VASP (PBEsol with hybrid band edges) run on as-grown Ge:Zn (Zn concentration 10^18 cm⁻³, growth at 900 °C) (remark: in holes, at the solubility limit) finished: base-10 logarithm of the doping limit per cm³ = 19.39